DFT results

At the LAK on r2SCAN geometries level, an In atom (bonded to 6 O; to 7 O without the defect; 3.25 Å from the defect) at an O vacancy with one H 3.7 Å away (charge -1; as H on metal; the missing O was bonded to 2 In and 1 Ga; the metals nearest to the vacant site are In at 2.0 Å, In at 2.0 Å, In at 3.4 Å, In at 3.4 Å and In at 3.5 Å) in amorphous In-Ga oxide (In:Ga = 3:1) (remark: such values missed their lab check, which had only other elements; a learned potential made the glass; metals trap two of the electrons, and in HSE06 such forms are almost never as stable as charge +1) shows a ¹¹⁵In C_Q of 156 MHz.
According to DFT (r2SCAN), an In atom (bonded to 5 O; to 6 O without the defect; 2.42 Å from the defect) at an O vacancy (charge 0; the missing O was bonded to 2 In and 2 Ga; nearest metals In at 1.9 Å, Ga at 1.9 Å, Ga at 2.4 Å, In at 2.4 Å and In at 3.6 Å) in amorphous multicomponent oxide with In, Ga and Zn cations in a mole ratio of 2:3:1 (remark: such values missed their lab check, which had only other elements; a learned potential made the glass) has a ¹¹⁵In C_Q of 154 MHz and a quadrupole asymmetry parameter η of 0.76.
According to HSE06 on r2SCAN geometries, an In atom (bonded to 5 O at 2.03 to 2.27 Å) in amorphous multicomponent oxide with In, Ga and Zn cations in a mole ratio of 10:1:1 (undefected host, quenched structure no. 7) (remark: such values missed their lab check, which had only other elements; a learned potential made the glass) has a ¹¹⁵In C_Q of 127 MHz.
According to HSE06 on r2SCAN geometries, an In atom (bonded to 6 O at 2.07 to 2.33 Å) in In-Zn-O in the amorphous phase (In:Zn at. ratio 2:1) (undefected host, quenched structure no. 6) (remark: such values missed their lab check, which had only other elements; a learned potential made the glass) has a ¹¹⁵In C_Q of 181 MHz.
At the LAK on r2SCAN geometries level, an In atom (bonded to 6 O; to 5 O without the defect; 3.71 Å from the defect) at an O vacancy with one H 3.4 Å away (charge -1; as H on metal; the missing O was bonded to 3 In and 1 Zn; the metals nearest to the vacant site are In at 1.7 Å, In at 2.0 Å, In at 2.4 Å, In at 2.5 Å and Zn at 3.7 Å) in amorphous In-Zn oxide (In:Zn = 5:1) (remark: such values missed their lab check, which had only other elements; a learned potential made the glass; the structure isn't a minimum in HSE06; it may ionize in a larger cell; metals trap two of the electrons, and in HSE06 such forms are almost never as stable as charge +1) shows a ¹¹⁵In C_Q of -333 MHz.
At the DFT (r2SCAN) level, an In atom (bonded to 6 O at 2.12 to 2.36 Å) (the lower in coupling of 2 such) in In-Ga-O in the amorphous phase (In:Ga at. ratio 2:1) (undefected host, quenched structure no. 3) (remark: such values missed their lab check, which had only other elements; a learned potential made the glass; the sign means little, as η is near 1) shows a ¹¹⁵In C_Q of -178 MHz and a quadrupole asymmetry parameter η of 0.97.
According to DFT (r2SCAN), an In atom (bonded to 6 O at 2.10 to 2.58 Å) in amorphous multicomponent oxide with In, Ga and Zn cations in a mole ratio of 4:1:1 (undefected host, quenched structure no. 6) (remark: such values missed their lab check, which had only other elements; a learned potential made the glass) has a ¹¹⁵In C_Q of 259 MHz and a quadrupole asymmetry parameter η of 0.82.
According to HSE06 on r2SCAN geometries, an In atom (bonded to 6 O; to 5 O without the defect; 3.29 Å from the defect) at an O vacancy holding one H (charge +1; as H on metal; the missing O was bonded to 2 In and 2 Zn; nearest metals Zn at 1.5 Å, In at 2.2 Å, In at 2.3 Å, Zn at 2.3 Å and Zn at 3.4 Å) in amorphous multicomponent oxide with In, Ga and Zn cations in a mole ratio of 3:1:1 (remark: such values missed their lab check, which had only other elements; a learned potential made the glass) has a ¹¹⁵In C_Q of 293 MHz.